[GGA-PBEsol] Bi5Sn2In5 (C2/m, No. 12): cell length a = 11.30 Å, unit-cell edge length b = 5.158 Å, c-axis lattice parameter = 12.69 Å
[r²SCAN] Ru12Y8SiGe19 (C2, No. 5): cell length a = 13.65 Å, unit-cell edge length b = 9.827 Å, c-axis lattice parameter = 11.48 Å
[r²SCAN] Al4Co2TaTi (Pmm2, No. 25): cell length a = 2.888 Å, unit-cell edge length b = 4.322 Å, c-axis lattice parameter = 8.970 Å
[r²SCAN] IrLaGe (P2_13, No. 198): cell length a = 6.507 Å, D_calc = 9.732 g/cc, average nearest-neighbor distance ⟨dNN⟩ = 2.635 Å, shortest nearest-neighbor distance = 2.397 Å